First-principles data

| Formula | System | Functional | Remark | Stable charge with the Fermi level at the VBM of amorphous InGaZn4O7 [e] | Stable charge with the Fermi level at the CBM of amorphous InGaZn4O7 [e] |
|---|---|---|---|---|---|
| regular O atom (as a self-trapping site) near the interface of amorphous HfO2 on amorphous InGaZn4O7 | 2.3 Å from interface 2 in a-InGaZn4O7, coordinated by 1 Ga, 1 In and 1 Zn | r²SCAN | one site in one model; shallow levels aren't counted; a stable charge may be missing | 1 | 0.00 |